First-principles data

Hf2Zr2C3N [R-3m] by PBEsol → D(E) averaged from about 0.2 eV below to about 0.2 eV above E_F 0.151 states/eV per atom
Mg₂Cd [No. 225] by vdW-DF2 → calculated band gap 0.00 eV